Task: estimate the PET-OMat-S (machine-learned potential) result for As3Ge2PZn2 (C2).
Answer: average volume per atom 22.7 Å³ per atom